DFT results

## Tl2ZnGeS4 [I-42m]
DFT (LDA) results
energy of formation: -0.57 eV per atom